Simulation summary

Mg4Zn2S3Te3 in Cm, no. 8; PET-OMAD-S (machine-learned potential); bulk modulus: 47 GPa
In2AlGaSb4 in I-4, no. 82; DFT (PBEsol); bulk modulus: 48 GPa
Y4O4Br3Cl in I4mm, no. 107; SevenNet-0 (machine-learned potential); bulk modulus: 21 GPa
Ta2VC3 in Immm, no. 71; SevenNet-0 (machine-learned potential); bulk modulus: 332 GPa
AlSb; MACE-MPA-0 (machine-learned potential); bulk modulus: 54 GPa [experimental value: bulk modulus = 58.2 GPa (zincblende)]
Hg3Zn3STe5 in P3m1, no. 156; DFT (PBEsol); bulk modulus: 48 GPa
GaAl6N7 in R3m; SevenNet-0 (machine-learned potential); bulk modulus: 198 GPa
Hf3CoNiSi3 in Cmc21, no. 36; SevenNet-l3i5 (machine-learned potential); bulk modulus: 179 GPa
Re2SbS2 in P21/m; MACE-MPA-0 (machine-learned potential); bulk modulus: 82 GPa
zinc-blende SiGe in F-43m; PET-OMAD-S (machine-learned potential); bulk modulus: 77 GPa
Li3PSe4 in I-42m, no. 121; DFT (PBE); bulk modulus: 28 GPa
Sc3AlN4 in Pmmm, no. 47; MACE-MPA-0 (machine-learned potential); bulk modulus: 214 GPa